With GGA-PBE, we obtain for a 2D slab of SSeSn (+1.5% equibiaxial in-plane strain) an avg. NN distance rNN of 2.674 Å, an out-of-plane distance between the outermost atoms of 3.036 Å, a shortest Sn nearest-neighbour distance of 2.644 Å and a largest Sn–ligand distance in the first coordination shell of 2.733 Å. Calculations on titanium molybdenum chromium nitride (TiMo₄Cr₃N₈) (P3m1, no. 156) (biaxially strained by -4.5% in the (0001) plane, cell otherwise fixed) with r2SCAN meta-GGA yield an avg. NN distance rNN of 2.038 Å, a shortest Ti nearest-neighbour distance of 2.072 Å and a largest Ti–ligand distance in the first coordination shell of 2.079 Å. Calculations on intermetallic TiFePd (Imma, no. 74) (constrained to the ScFePd lattice) with GGA-PBE (remark: doubtful) yield an avg. NN distance rNN of 2.654 Å and a ⟨d⟩ from the Ti site to its 16 NNs of 3.059 Å. With GGA-PBE, we obtain for a 2D slab of SSeSn₂ (+2.4% uniaxial strain along the shortest lattice vector, other dimensions fixed) an avg. NN distance rNN of 2.638 Å, an out-of-plane distance between the outermost atoms of 2.718 Å, a shortest S nearest-neighbour distance of 2.579 Å and a largest S–ligand distance in the first coordination shell of 2.579 Å. With GGA-PBE, we obtain for a 2D slab of zirconium tin selenide (ZrSnSe₄) (constrained to the VSnSe₄ lattice) an avg. NN distance rNN of 2.677 Å, an out-of-plane distance between the outermost atoms of 3.334 Å and a ⟨d⟩ from the Zr site to its 6 NNs of 2.686 Å. With GGA-PBE, we obtain for a 2D slab of HfMoSe₂Te₂ an avg. NN distance rNN of 2.656 Å, an out-of-plane distance between the outermost atoms of 3.529 Å, a unit cell dimension a of 3.632 Å, a unit cell dimension b of 6.270 Å and a ⟨d⟩ from the Mo site to its 6 NNs of 2.692 Å. With GGA-PBE, we obtain for SiGe2N4 (P21/m) (+3% shear strain between [001] and [010]) an avg. NN distance rNN of 1.788 Å, a shortest N nearest-neighbour distance of 1.740 Å and a largest N–ligand distance in the first coordination shell of 1.871 Å. Calculations on intermetallic PtNiAl₃ (P3m1, no. 156) (uniaxial [11̄00] strain of +1.6%, laterally clamped) with GGA-PBE yield an avg. NN distance rNN of 2.495 Å, a shortest Al nearest-neighbour distance of 2.467 Å and a largest Al–ligand distance in the first coordination shell of 3.118 Å. Calculations on HfCl₄ (hafnium(IV) chloride) (P2/c, no. 13) (uniaxial [001] strain of +1%, laterally clamped) with PBE+D3(BJ) yield an avg. NN distance rNN of 2.386 Å, a shortest Cl nearest-neighbour distance of 2.317 Å and a largest Cl–ligand distance in the first coordination shell of 2.647 Å. Calculations on intermetallic NiCuAl (F4̄3m, no. 216) (constrained to the PtCuAl lattice) with GGA-PBEsol yield an avg. NN distance rNN of 2.464 Å and a ⟨d⟩ from the Ni site to its 4 NNs of 2.464 Å. Calculations on yttrium aluminum oxide (YAl₃O₆) (R3, no. 146) (constrained to the ScAl₃O₆ lattice) with GGA-PBEsol yield an avg. NN distance rNN of 1.885 Å and a ⟨d⟩ from the Y site to its 6 NNs of 2.268 Å. With GGA-PBEsol, we obtain for hafnium zirconium oxide (Hf₃ZrO₈) (P1, no. 1) (under +2.25% shear between [010] and [001]) an avg. NN distance rNN of 2.069 Å, a shortest Zr nearest-neighbour distance of 2.052 Å and a largest Zr–ligand distance in the first coordination shell of 2.276 Å.